First-principles data

At the r2SCAN-D4//ωB97X-D3(BJ) level, H atom elimination from HfH₂Cl₂ upon gas-phase electron capture to leave the HfHCl₂⁻ anion (remark: not checked against measurements) shows a thermochemical threshold energy at 0 K of 2.16 eV.

According to r2SCAN-D4/SMD//B3LYP-D4, aqueous Si-O scission with H₂O₂ as the etching species (no O-O cleavage, Si(OSiH₃)F₂-OSiH₃ cluster for SiO₂) (associative pathway, 3 additional explicit waters, etchant concentration 1 mol/L) (remark: this method missed its lab check; the change with temperature is unreliable) has a log10 of the Eyring rate per bond in s⁻¹ (80 °C, 1 mol/L of etchant) of 1.1.

At the transition-state theory on ωB97M-V//PBE0-D3(BJ) level, the gas-phase reaction MoCl6 + NH3 → MoCl5(NH2) + HCl (remark: not checked against measurements; the barrier from the reactants' complex may be much higher) shows a log10 of the rate per molecule in s⁻¹ under 100 Pa of the co-reactant (200 °C) of -2.2, a log10 of the rate per molecule in s⁻¹ under 100 Pa of the co-reactant (300 °C) of -1.2 and a log10 of the rate per molecule in s⁻¹ under 100 Pa of the co-reactant (400 °C) of -0.4.

At the rev-vdW-DF2 level, the CH₂C(O)CC(CH)O/Ir(211) adsorption system (remark: this method missed its lab check) shows a formation energy (against CH4(g), H2O(g) and H2(g)) of 5.01 eV.

According to r2SCAN with a full core hole, a hydroxyl's O at interstitial H (charge +1) in amorphous In2O3 (remark: such values missed their lab check; a learned potential made the glass; some sites aren't minima in HSE06; some sites include a lasting rearrangement of the glass) has a centroid of the O K-edge absorption (over 528 to 548 eV, with 1 eV broadening, calibrated to ZnO's measured peak, mean over 16 sites) of 539.12 eV, a centroid of the O K-edge absorption (over 528 to 548 eV, with 1 eV broadening, calibrated to ZnO's measured peak, lowest of 16 sites) of 538.42 eV, a centroid of the O K-edge absorption (over 528 to 548 eV, with 1 eV broadening, calibrated to ZnO's measured peak, highest of 16 sites) of 539.83 eV, a scatter (1σ) of the centroid of the O K-edge absorption (over 16 sites) of 0.33 eV, a centroid of the O K-edge absorption (over 528 to 548 eV, with 1 eV broadening, calibrated to ZnO's measured peak, mean over the 4 sites where it's bonded to 2 In) of 538.92 eV and a centroid of the O K-edge absorption (over 528 to 548 eV, with 1 eV broadening, calibrated to ZnO's measured peak, mean over the 11 sites where it's bonded to 3 In) of 539.18 eV.

According to HSE06 on r2SCAN+rVV10 geometries, a substrate-free HfO₂ film 6 cation layers thick, cut parallel to the (100) plane of the antipolar Pbca crystal (indices based on a 10.0 × 5.2 × 5.0 Å unit cell, Cl substituted for 1 O per 26 Å² on each face, 2 Cl per O removed) (remark: this method missed its lab check; the k-mesh can miss a band edge) has an ionisation energy (from the bulk band edge, mean of both faces) of 9.82 eV.

At the ωB97M-V/SMD//B3LYP-D4 level, the aqueous cleavage of the Si-Cl bond of Si(OSiH3)2(OH)-Cl (a cluster model of SiO2 with leftover Cl) by OH⁻ (3 further explicit waters, etchant at 1 mol/L, direct path with no adduct) (remark: this method missed its lab check) shows a Gibbs energy of the reactant complex relative to the separated reactants (25 °C) of -31.2 kJ/mol, a Gibbs energy of the transition state relative to the separated reactants (Si-O forms, Si-Cl breaks and 3 H transfers, 25 °C) of 14.8 kJ/mol and a Gibbs energy of the product complex relative to the separated reactants (25 °C) of -115.9 kJ/mol.

At the HSE06 ΔSCF on r2SCAN+rVV10 geometries level, a Cl atom (bonded to Hf, and to Zr of the surface; one of 2 alike) of intact adsorbed HfCl4 on hydroxylated monoclinic ZrO₂(1̄11) surface (4.5 bridging OH/nm²) (θ = 0.75 nm⁻²) (remark: not checked against measurements; a bond of the surface opens) shows a core-level Cl 2p3/2 binding-energy shift (relative to Cl bonded to Hf in gaseous HfCl4) of -2.59 eV.

According to ωB97M-V/SMD//B3LYP-D4 with 12 explicit outer waters plus a DLPNO-CCSD(T) correction found without them, the aqueous equilibrium [Ti(C6H4O2)(OH)2(H2O)2] ⇌ [Ti(C6H4O2)(OH)3(H2O)]⁻ + H⁺ (ligand, in any protonation state: catecholate) (remark: the same calculation in ωB97M-V/SMD missed its lab check; the method's mean absolute error on like measurements is 1.9 log units) has a pKa at 25 °C of 2.2.

At the RPBE//rev-vdW-DF2 level, the reaction BH2N(C(CH3)(NCH3))(CH3)* → BHN(C(CH3)(NCH3))(CH3)* + H* on Ru(10-15) (remark: not checked against measurements; a bond is so stretched that an adsorbate may be little more than its pieces) shows a reaction energy (each species adsorbed separately) of -0.77 eV.

According to B3LYP-D4/C-PCM, the intermediate in the aqueous cleavage of the Si-Si bond of SiH2(OH)-SiH2BH3⁻ (a cluster model of boron-doped silicon) by F⁻ (3 further explicit waters, etchant at 1 mol/L, associative path; at this point: adduct) (remark: continuum solvation is poor at so high a charge) has a Si-Si distance (bond to the leaving group) of 2.358 Å, a Si-F distance (new bond) of 2.067 Å and an angle between the new bond and the bond to the leaving group of 88 degrees.

At the rev-vdW-DF2//r2SCAN+rVV10 level, the reaction N-H* + SiH(NMe2)3 → N-SiH(NMe2)2* + HNMe2 (first ligand exchange) on AlN(101̄0) surface terminated by one NH₂ per top-layer Al and one H per top-layer N (in-plane supercell area 0.93 nm²) (remark: r2SCAN+rVV10 missed its lab check on barriers; other bonds change too) shows an activation barrier (from the adsorbed state) of 1.32 eV, a transition-state energy (relative to the separated reactants) of 0.73 eV, a reverse barrier (from the adsorbed products) of 1.35 eV and an overall barrier (largest rise from any state to a later one, desorption included) of 1.32 eV.

At the r2SCAN-D4//ωB97X-D3(BJ) level, the gas-phase dissociative electron attachment e⁻ + GeH3(SMe) → GeH3 + SMe⁻ (remark: not checked against measurements) shows a thermochemical threshold energy at 0 K of 1.31 eV.

According to HSE06 + Boltzmann transport with a constant relaxation time, the yttrium nickel germanide YNiGe₃ (Cmmm, No. 65) (r2SCAN-optimized geometry with lattice parameters a < c < b) (remark: the same calculation in r2SCAN missed its lab check on Hall coefficients for a constant mean free path; a component's sign depends on the scattering that is assumed; so anisotropic that a polycrystal's value can lie far from the mean) has an ordinary weak-field Hall coefficient at 295 K (negative if electron-like) (field along a) of 2.07 ×10⁻¹⁰ m³/C, an ordinary weak-field Hall coefficient at 295 K (negative if electron-like) (field along b) of 2.54 ×10⁻¹⁰ m³/C, an ordinary weak-field Hall coefficient at 295 K (negative if electron-like) (field along c) of 0.388 ×10⁻¹⁰ m³/C and an ordinary weak-field Hall coefficient at 295 K (negative if electron-like) (averaged over directions) of 1.67 ×10⁻¹⁰ m³/C.

According to r2SCAN+rVV10, Ti-doped t-ZrO₂ (P42/nmc, 6.25% Ti on cation sites) (epitaxially strained to the (111) plane of the polar phase at +2% biaxial strain, in its own lowest-energy orientation, single Zr₃₀Ti₂O₆₄ SQS) (remark: the tetragonal cell is distorted, and is tetragonal only on average) has a density of 5.884 g/cm³ and an effective polar phonon frequency of 204 cm-1.

According to DFT-r2SCAN, Tc on C's site in C (Fd-3m) (in its lowest form at each charge) has an isotropic principal value of the elastic dipole (positive if it expands the crystal) (charge -1, Fermi level at the valence band top) of 38.2 eV.

According to RPBE on rescaled PBEsol geometries, the [010]-oriented step edge on the aluminum-terminated (100) face of NiAl (nickel monoaluminide) (Pm3̄m, No. 221) (unreconstructed single-layer step, vicinal (301) surface, terrace width 8.6 Å, second most stable edge termination in PBEsol at mid-range chemical potentials, lowest-coordinated atom Al (CN 6), 0.5 excess Al atoms per period relative to bulk and terraces) (remark: the same calculation in r2SCAN+rVV10 missed its lab check; may include a rearrangement that the flat terrace's cell can't make; the unreconstructed terrace may be unstable against steps) has a step formation energy per period (chemical potentials midway between the pure elements' limits) of 500 meV, a step formation energy per length (chemical potentials midway between the pure elements' limits) of 171.6 meV/Å, a step formation energy per period (Ni-rich, at pure Ni's chemical potential) of 822 meV and a step formation energy per period (Al-rich, at pure Al's chemical potential) of 178 meV.

At the DFT-HSE06 level, Cl incorporated on the O sublattice in B-tantala (Wyckoff site 4e with 2 Ta neighbors at an average distance of 1.91 Å, chemical potentials set to those of the pure elements) (remark: not checked against measurements) shows a formation energy with Fermi level in mid gap of 1.96 eV, a most stable charge with Fermi level in mid gap of 1 e, a formation energy with Fermi level at valence band top (charge +1) of -0.42 eV and a formation energy with Fermi level at valence band top (charge 0) of 4.12 eV.

According to r2SCAN+rVV10, substitutional Mo on the Zr site in freestanding 1T-ZrS₂ monolayer (remark: a lower bound, as the guest's own compounds aren't counted; not checked against measurements) has a formation energy when neutral (Zr-rich, with Mo from bcc Mo) of 4.11 eV and a formation energy when neutral (S-rich, with Mo from bcc Mo) of -1.08 eV.

According to PBE0-D3(BJ)//ωB97X-D3(BJ), the gas-phase reaction e + InBrI → InI + Br⁺ + 2e (remark: not checked against measurements) has a thermochemical threshold energy at 0 K of 13.39 eV.

According to r2SCAN+rVV10, a 4-atom Ru cluster on the β-Si₃N₄(101̄0) surface with NH₂ and NH groups at 4.5 and 4.5 per nm², respectively (lowest-energy isomer identified, without surface reaction) (remark: this method missed its lab check; may include a change of the surface itself) has an energy per atom relative to the bulk metal of 3.10 eV, a binding energy per atom against free atoms (positive if bound) of 3.57 eV and an energy to split into adsorbed clusters of 2 and 2 atoms of 3.94 eV.

According to r2SCAN+rVV10, monoclinic (P21/c) Hf₀.₅Zr₀.₅O₂ with Y on 6.25% of cation sites and F on 3.12% of anion sites (zero pressure, one Hf₁₅Zr₁₅Y₂O₆₂F₂ SQS) has a mean Bader charge of Y of 2.25 e, a mean Bader charge of Hf of 2.72 e, a mean Bader charge of Zr of 2.68 e, a mean Bader charge of O of -1.36 e and a mean Bader charge of F of -0.81 e.

According to HSE06 on r2SCAN geometries, an O atom (bonded to 3 In at 2.06 to 2.15 Å) (the higher in coupling of 2 such) in non-crystalline In–Ga–Zn oxide with [In]:[Ga]:[Zn] = 3:1:1 (defect-free quenched configuration #1) (remark: such values missed their lab check; a learned potential made the glass) has a quadrupole coupling C_Q of ¹⁷O of 4.41 MHz.

According to DFT-r2SCAN, Os solute atom at an Ag lattice site, coherent TB on (111), in Ag (silver) (Fm3̄m, No. 225) (remark: not checked against measurements) has a segregation energy (on the site nearest the fault plane, negative if bound) of 0.050 eV and a segregation energy (on the lowest site near the fault, negative if bound) of 0.024 eV.

According to RPA@PBEsol//r2SCAN+rVV10, NH₃ on a TiN(111) slab whose next N layer is fully exchanged for O (molecular adsorption, coverage 1.08 nm⁻²) (remark: not checked against measurements; an idealized termination) has an adsorption energy (negative if bound) of -0.58 eV.

According to RPBE//rev-vdW-DF2, WP₂ (tungsten diphosphide) (Cmc2₁, No. 36) (remark: not checked against measurements) has a harmonic free energy of formation at 200 °C (from solid W and black phosphorus) of -0.346 eV/atom, a harmonic free energy of formation at 300 °C (from solid W and black phosphorus) of -0.340 eV/atom and a harmonic free energy of formation at 400 °C (from solid W and black phosphorus) of -0.335 eV/atom.

At the DFT-HSE06 level, S_Sn in free-standing puckered monolayer SnS (remark: the same atoms are lower as another defect; one charge is never the lowest in HSE06 (negative U); such values missed their lab check) shows a transition level above valence band (+1/0) of 0.15 eV, a transition level below conduction band (+1/0) of 2.08 eV, a transition level relative to the vacuum level (+1/0) of -5.06 eV, a transition level above valence band (0/-1) of 1.16 eV, a transition level below conduction band (0/-1) of 1.07 eV and a transition level relative to the vacuum level (0/-1) of -4.05 eV.

At the DFT (LDA) level, polar orthorhombic (Pca21) Hf₀.₅Zr₀.₅O₂ with Ce on 6.25% of the cation sites ((111)-oriented film at -1% epitaxial strain, biaxial, one Hf₁₅Zr₁₅Ce₂O₆₄ special quasirandom structure, uniform switching in which polar layers become spacers and vice versa) (remark: not checked against measurements) shows an energy of the reversed state relative to the start, with the dopants left in place of -0.7 meV per formula unit and a spontaneous polarization (half the charge switched along c) of 54.9 μC/cm².

At the ωB97X-D3(BJ) level, the transition structure for gas-phase silyl-group transfer between HfI₄ and SiH₄ to form Hf(SiH₃)I₃ and HI (singlet PES) shows a magnitude of the imaginary frequency of 582 cm-1 and a total Hirshfeld charge on the first reactant's atoms of 0.08 e.

At the r2SCAN on PBEsol geometries level, amorphous Ti36W54N10 (melt-quenched) (remark: its elements have begun to separate, so it may depend on the cell's size; a learned potential made the glass) shows a density of states at the Fermi level of 0.77 states/(eV atom).

At the r2SCAN+rVV10 level, SbBr₃ on hydroxylated α-Al₂O₃(0001) with 15.3 bridging OH per nm² (molecular adsorption, coverage 0.73 nm⁻²) shows a net Bader charge on the adsorbate of -0.13 e and a vacuum level shift on adsorption of 1.98 eV.

According to r2SCAN+rVV10, an α-In2Se3-type monolayer of Ga2S3 in its polar form (the polar form is taken with its fourfold metal below and sixfold above, doped by two symmetric gates, carriers at 300 K, atoms held fixed) (remark: not checked against measurements; rough if the carriers fill a light pocket) has a Fermi level minus the valence band maximum with 10×10¹³ holes per cm² of -51 meV, a Fermi level minus the valence band maximum with 3×10¹³ holes per cm² of 4 meV, a Fermi level minus the valence band maximum with 1×10¹³ holes per cm² of 40 meV, a Fermi level minus the conduction band minimum with 1×10¹³ electrons per cm² of -14 meV and a Fermi level minus the conduction band minimum with 3×10¹³ electrons per cm² of 31 meV.